First-principles data

clean Cu(110), HfCl4 adsorbed on a full inhibitor layer of (dimethylamino)trimethylsilane (bound by SiMe3(NMe2) → SiC5H14N* + ½ H2; 1.9 per nm²), less one molecule per cell,, 1.08 nm² cell / transition-state theory on r2SCAN+rVV10 (remark: not checked against measurements; the inhibitors move aside, over an unknown barrier; with estimated vibrations) / molecular desorption activation energy from the local Arrhenius slope at 250 °C 2.59 eV / log10(A$_{des}$ / s⁻¹) for molecular desorption at 250 °C 17.3 / log10 of the first-order rate constant for molecular desorption in s⁻¹ at 150 °C -13.6 / log10 of the first-order rate constant for molecular desorption in s⁻¹ at 250 °C -7.7 / log10 of the first-order rate constant for molecular desorption in s⁻¹ at 350 °C -3.7
a-Al$_2$O$_3$ with an OH site density of 7.2 sites/nm², Mo(CO)6 adsorbed on a full inhibitor layer of octylphosphonic acid (bound by OctPO3H2 → OctPO3H2*; 4.5 per nm²), less one molecule per cell,, 1.11 nm² cell / transition-state theory on optB88-vdW//r2SCAN+rVV10 (remark: not checked against measurements; one patch of a glass that a learned potential made; the reference layer relaxed to a lower form; the slab has a lower form; with estimated vibrations) / molecular desorption activation energy from the local Arrhenius slope at 250 °C 0.73 eV / log10 of the first-order rate constant for molecular desorption in s⁻¹ at 150 °C 7.7 / log10 of the first-order rate constant for molecular desorption in s⁻¹ at 250 °C 9.4 / log10 of the first-order rate constant for molecular desorption in s⁻¹ at 350 °C 10.5
Ru(0001) surface covered by a quarter monolayer of oxygen on hcp sites in a (2×2) pattern, bis(ethylcyclopentadienyl)ruthenium adsorbed on a full inhibitor layer of aniline (bound by aniline → C6H6N* + ½ H2; 4.0 per nm²), less one molecule per cell,, 1.76 nm² cell / transition-state theory on r2SCAN+rVV10 (remark: not checked against measurements; with estimated vibrations) / molecular desorption activation energy from the local Arrhenius slope at 250 °C 0.76 eV / log10(A$_{des}$ / s⁻¹) for molecular desorption at 250 °C 18.2 / log10 of the first-order rate constant for molecular desorption in s⁻¹ at 150 °C 9.2 / log10 of the first-order rate constant for molecular desorption in s⁻¹ at 250 °C 10.9 / log10 of the first-order rate constant for molecular desorption in s⁻¹ at 350 °C 12.1
bare TiN(100), bis(N,N'-diisopropylacetamidinato)manganese adsorbed, 1.78 nm² cell / transition-state theory on r2SCAN+rVV10 (remark: not checked against measurements) / molecular desorption activation energy from the local Arrhenius slope at 250 °C 2.49 eV / log10(A$_{des}$ / s⁻¹) for molecular desorption at 250 °C 23.6 / log10 of the first-order rate constant for molecular desorption in s⁻¹ at 150 °C -6.1 / log10 of the first-order rate constant for molecular desorption in s⁻¹ at 250 °C -0.4 / log10 of the first-order rate constant for molecular desorption in s⁻¹ at 350 °C 3.4 / log10 of the first-order rate constant for molecular desorption in s⁻¹ at 450 °C 6.2
methylated amorphous SiO2 (a model of SiOCH), with 2.8 Si-CH3 and 1.4 OH per nm², HCl adsorbed on a full inhibitor layer of acetic acid (bound by AcOH + OH* → C2H3O2* + H2O; 0.7 per nm²), 1.45 nm² cell / transition-state theory on optB88-vdW//r2SCAN+rVV10 (remark: r2SCAN+rVV10 missed its lab check on layers' densities and losses; one patch of a glass that a learned potential made; the slab may have a lower form) / molecular desorption activation energy from the local Arrhenius slope at 250 °C 0.34 eV / log10 of the first-order rate constant for molecular desorption in s⁻¹ at 150 °C 10.6 / log10 of the first-order rate constant for molecular desorption in s⁻¹ at 250 °C 11.4 / log10 of the first-order rate constant for molecular desorption in s⁻¹ at 350 °C 11.9 / log10 of the first-order rate constant for molecular desorption in s⁻¹ at 450 °C 12.3
amorphous Si$_2$N$_2$O (1.7 NH$_2$/nm², 3.4 OH/nm², 3.4 NH/nm²), tricarbonyl(2,3-dimethylbutadiene)ruthenium adsorbed, 1.18 nm² cell / transition-state theory on r2SCAN+rVV10 (remark: not checked against measurements; one patch of a glass that a learned potential made; the slab has a lower form) / molecular desorption activation energy from the local Arrhenius slope at 250 °C 0.73 eV / log10(A$_{des}$ / s⁻¹) for molecular desorption at 250 °C 18.7 / log10 of the first-order rate constant for molecular desorption in s⁻¹ at 150 °C 10.0 / log10 of the first-order rate constant for molecular desorption in s⁻¹ at 250 °C 11.7 / log10 of the first-order rate constant for molecular desorption in s⁻¹ at 350 °C 12.8
clean W(110), tetrakis(ethylmethylamido)hafnium adsorbed on a full inhibitor layer of aniline (bound by aniline → C6H6N* + ½ H2; 2.7 per nm²), less one molecule per cell,, 1.48 nm² cell / transition-state theory on optB88-vdW//r2SCAN+rVV10 (remark: not checked against measurements; with estimated vibrations) / molecular desorption activation energy from the local Arrhenius slope at 250 °C 1.29 eV / log10 of the first-order rate constant for molecular desorption in s⁻¹ at 150 °C 5.1 / log10 of the first-order rate constant for molecular desorption in s⁻¹ at 250 °C 8.0 / log10 of the first-order rate constant for molecular desorption in s⁻¹ at 350 °C 10.0
a-HfO$_2$ with an OH site density of 6.7 sites/nm², methoxo(methyl)bis(methylcyclopentadienyl)hafnium adsorbed on a full inhibitor layer of ethanol (bound by EtOH + OH* → C2H5O* + H2O; 5.9 per nm²), 1.19 nm² cell / transition-state theory on ωB97M-V//r2SCAN+rVV10 (remark: not checked against measurements; one patch of a glass that a learned potential made; with estimated vibrations) / molecular desorption activation energy from the local Arrhenius slope at 250 °C 0.91 eV / log10 of the first-order rate constant for molecular desorption in s⁻¹ at 150 °C 7.9 / log10 of the first-order rate constant for molecular desorption in s⁻¹ at 250 °C 10.0 / log10 of the first-order rate constant for molecular desorption in s⁻¹ at 350 °C 11.4
amorphous Si$_3$N$_4$ with surface densities of 4.3 NH$_2$ and 4.3 NH per nm², Si(NCO)4 adsorbed, 1.16 nm² cell / transition-state theory on HSE06-D3(BJ)//r2SCAN+rVV10 (remark: not checked against measurements; one patch of a glass that a learned potential made; the slab has a lower form) / molecular desorption activation energy from the local Arrhenius slope at 250 °C 0.97 eV / log10 of the first-order rate constant for molecular desorption in s⁻¹ at 150 °C 7.8 / log10 of the first-order rate constant for molecular desorption in s⁻¹ at 250 °C 10.1 / log10 of the first-order rate constant for molecular desorption in s⁻¹ at 350 °C 11.5 / log10 of the first-order rate constant for molecular desorption in s⁻¹ at 450 °C 12.6
GaN(0001), with OH on three in four of the top Ga atoms and H2O on the rest, bis(ethylcyclopentadienyl)ruthenium adsorbed, 1.05 nm² cell / transition-state theory on rev-vdW-DF2//r2SCAN+rVV10 (remark: not checked against measurements; the polar slab has an unscreened field; the slab has a lower form) / molecular desorption activation energy from the local Arrhenius slope at 250 °C 0.56 eV / log10 of the first-order rate constant for molecular desorption in s⁻¹ at 150 °C 10.9 / log10 of the first-order rate constant for molecular desorption in s⁻¹ at 250 °C 12.2 / log10 of the first-order rate constant for molecular desorption in s⁻¹ at 350 °C 13.0
disordered RuO2 layer on Ru(0001), with 3.8 OH per nm² (a model of ruthenium's native oxide), carrying the product of O-H* + MoOF4 → O-MoOF3* + HF, H2 adsorbed, 1.57 nm² cell / transition-state theory on r2SCAN+rVV10 (remark: not checked against measurements; one patch of a glass that a learned potential made) / molecular desorption activation energy from the local Arrhenius slope at 250 °C 0.02 eV / log10(A$_{des}$ / s⁻¹) for molecular desorption at 250 °C 12.7 / log10 of the first-order rate constant for molecular desorption in s⁻¹ at 150 °C 12.4 / log10 of the first-order rate constant for molecular desorption in s⁻¹ at 250 °C 12.4 / log10 of the first-order rate constant for molecular desorption in s⁻¹ at 350 °C 12.5 / log10 of the first-order rate constant for molecular desorption in s⁻¹ at 450 °C 12.5